First-principles data

At the RPBE + a Boltzmann size-effect model level, Ni$_2$CaSi [P6$_3$/mmc] (no grain boundaries, completely diffuse surface scattering, orientation average) (remark: not checked against measurements; its bulk resistivity comes from a calculation that missed its lab check) shows a thin-film resistivity at 295 K (5 nm thick) of 39.3 μΩ cm, a thin-film resistivity at 295 K (10 nm thick) of 29.8 μΩ cm, a thin-film resistivity at 295 K (20 nm thick) of 24.7 μΩ cm and a thin-film resistivity at 295 K (50 nm thick) of 21.8 μΩ cm.